Computed values

- monoclinic Al₂B₃N₂P₃ [Cm], uniaxial ε_[010] = +3%, ε_⊥ = 0: MACE-MPA-0 (machine-learned potential) E_strain 5.687 meV/atom, tension-positive uniaxial stress 4.930 GPa
- monoclinic Ta₂TiVC₄ [P2/m], (010) plane strained biaxially by -2%: PET-OMAD-S (machine-learned potential) E_strain 14.52 meV/atom, average in-plane stress (tensile positive) -11.80 GPa
- monoclinic Ga₅AlN₆ [Cm], (001) plane strained biaxially by -1.5%: GFN1-xTB (tight binding) E_strain 3.199 meV/atom, average in-plane stress (tensile positive) -2.701 GPa
- orthorhombic ordered W₀.₅Mo₀.₅Se₂ [Pmma], (100) plane strained biaxially by +1%: PBE+D3(BJ) E_strain 2.593 meV/atom, average in-plane stress (tensile positive) 2.179 GPa
- Cu4Zn4AsP3 [P-43m], +3% biaxial strain in the (001) plane, other dimensions held: DFT-LDA (remark: doubtful) E_strain 17.61 meV/atom
- thortveitite-type Y₂Si₂O₇, (100) plane strained biaxially by +0.75%: PET-OMat-S (machine-learned potential) E_strain 0.909 meV/atom, average in-plane stress (tensile positive) 1.446 GPa
- monoclinic ordered TaAs₁.₅P₀.₅ [Cm], uniaxial ε_[001] = +2%, ε_⊥ = 0: GGA-PBEsol E_strain 6.107 meV/atom, tension-positive uniaxial stress 5.585 GPa
- SnGe3Te4 [C2/m], -1.2% uniaxial strain along [100]: MACE-MPA-0 (machine-learned potential) E_strain 0.522 meV/atom, tension-positive uniaxial stress -0.482 GPa
- monoclinic ZrPtS₄ [C2/m], (100) plane strained biaxially by +0.75%: PBE+D3(BJ) E_strain 0.897 meV/atom, average in-plane stress (tensile positive) 1.016 GPa
- monoclinic Au₂CuSn₃ [C2/m], -1% uniaxial deformation along [010]: GGA-PBEsol (remark: doubtful) E_strain 0.207 meV/atom
- cubic ordered Al₀.₇₅Ga₀.₂₅Bi [P-43m], (001) plane strained biaxially by +0.5%: GGA-PBEsol E_strain 0.221 meV/atom, average in-plane stress (tensile positive) 0.280 GPa
- hexagonal WAl₅ [P6₃22], -0.8% uniaxial deformation along [0001]: EAM (force field) E_strain 0.307 meV/atom, tension-positive uniaxial stress -0.737 GPa
- orthorhombic ordered Ge₀.₃Si₀.₇ [Imm2], (001) plane strained biaxially by +3%: PET-OMAD-S (machine-learned potential) E_strain 14.27 meV/atom, average in-plane stress (tensile positive) 3.530 GPa
- CaCuP [P63/mmc], -1.5% uniaxial strain along [0001]: r²SCAN E_strain 1.186 meV/atom, tension-positive uniaxial stress -1.466 GPa
- Sc2Ge2Te5 [P-3m1], -0.8% biaxial strain in the (10-10) plane: rev-vdW-DF2 E_strain 0.926 meV/atom, average in-plane stress (tensile positive) -0.625 GPa
- monoclinic BiSb₃Se₄Te₂ [Pm], (001)-plane biaxial strain: +2.4%, cell clamped out of plane: PBE+D3(BJ) E_strain 9.567 meV/atom, average in-plane stress (tensile positive) 2.287 GPa
- orthorhombic BC₂N [P222₁], (010)-plane biaxial strain: -2.4%, cell clamped out of plane: GGA-PBEsol E_strain 23.19 meV/atom, average in-plane stress (tensile positive) -27.31 GPa
- In4P3As [R3m], +3.38% shear strain between [1-100] and [0001]: GFN1-xTB (tight binding) E_strain 1.846 meV/atom, shear stress τ 0.661 GPa
- Sb₂SeTe₂, ultrathin sheet, under an in-plane biaxial strain of +1.5%: GGA-PBEsol E_strain 3.275 meV/atom, mean normal membrane stress (tension positive) 1.175 N/m
- orthorhombic Ga₄P₂AsSb [Pmm2], (100) plane strained biaxially by -2%: SevenNet-0+D3(BJ) (machine-learned potential) E_strain 6.445 meV/atom, average in-plane stress (tensile positive) -2.303 GPa
- trigonal Cu₂GaAlO₄ [P-3m1], (0001) plane strained biaxially by +1%: SevenNet-l3i5 (machine-learned potential) E_strain 1.813 meV/atom, average in-plane stress (tensile positive) 2.654 GPa
- cubic KNbO₃, (001) plane strained biaxially by -1%: GGA-PBE E_strain 3.631 meV/atom, average in-plane stress (tensile positive) -4.547 GPa
- tetragonal Ti₇C₃N₄ [I4mm], (001) plane strained biaxially by +3%: GFN1-xTB (tight binding) E_strain 22.83 meV/atom, average in-plane stress (tensile positive) 11.41 GPa
- monoclinic ordered Cd₀.₇₅Zn₀.₂₅Te [Cm], (001) plane strained biaxially by +1.5%: bond-order (force field) E_strain 2.896 meV/atom, average in-plane stress (tensile positive) 0.949 GPa